| compound | case | theory | remark | in-plane (⊥ c) lattice thermal conductivity at 300 K [W/mK] | lattice thermal conductivity along the c axis at 300 K [W/mK] |
|---|---|---|---|---|---|
| 4H-SiC | Ta-for-Si substitution (Ta_Si), 4H polytype, quasi-cubic (k) Si site, charge +1, no free-carrier scattering, 1e20 defects/cm³ | r2SCAN + T-matrix and Boltzmann transport | this method missed its lab check on dopants that give free carriers; the defect's scattering is probably a little low | 139 | 120 |